Formula; Symmetry; Method; Cell volume per atom [Å3/atom]
CdGaBiTe; R3m, rhombohedral; r²SCAN; 33.6